| Compound | Symmetry | Case | Theory | Remark | Result |
|---|---|---|---|---|---|
| BaGaGe | P-6m2 | - | r²SCAN | - | density of states within about 0.4 eV of the Fermi energy 0.443 states/eV per atom |
| Co2Al3 | I4/mmm | - | rMS-RPBEl | - | density of states within about 0.4 eV of the Fermi energy 0.271 states/eV per atom; spin polarization near EF 52.86 %; maximum local spin moment 0.696 μ_B |
| PtPdNi2Si4 | Pm | - | r²SCAN | - | density of states within about 0.4 eV of the Fermi energy 0.298 states/eV per atom |
| HfRu2FeC | P4/mmm | - | HSE06 | - | density of states within about 0.4 eV of the Fermi energy 0.239 states/eV per atom |
| PtPd6Cu | P4/mmm | - | r²SCAN | - | density of states within about 0.4 eV of the Fermi energy 1.415 states/eV per atom |
| Ti5NbAl2C4 | P-3m1 | Pb incorporated on the Al sublattice, dopant: Pb, 25% | vdW-DF2 | - | density of states within about 0.4 eV of the Fermi energy 0.392 states/eV per atom |
| Ni4AuAl3 | P4/mmm | In substituting for Al (site 1 of 3), 1 in 12 | HSE06 | - | density of states within about 0.4 eV of the Fermi energy 0.363 states/eV per atom |
| SnGe5 | P-3m1 | - | PBEsol | doubtful | density of states within about 0.4 eV of the Fermi energy 0.150 states/eV per atom |